Simulation summary

crystal  system  method  remark  E_slab+ads − E_slab − E_ads,free [eV]
benzotriazole adsorbed on bare Si(100), with buckled dimers (p(2×2))  molecularly adsorbed at 0.85 per nm²  ωB97M-V//r2SCAN+rVV10  the same calculation in r2SCAN+rVV10 missed its lab check  -2.47